## rhombohedral Bi4CaBaO8 (No. 160)
DFT-r2SCAN results
electron density of states mass: 0.72 m_e
effective density of conduction states at 300 K: 1.5e+19 per cm³
distance to the next conduction band: 0.90 eV
hole mass: 2.1 m_e
hole density of states mass: 5.4 m_e
effective density of valence states at 300 K: 3.1e+20 per cm³

## triclinic Mo3InMgLiO12 (No. 2)
DFT-r2SCAN results
nearest neighbours (Mo–O): 1.73 Å
nearest neighbours (Li–O): 1.93 Å
nearest neighbours (Mg–O): 2.04 Å
nearest neighbours (In–O): 2.10 Å